compound & symmetry & method & E_f [eV atom⁻¹] \\
\hline
Rb₄BeAsP & Cm, no. 8 & PET-MAD-S 1.6 (machine-learned potential) & -0.51 \\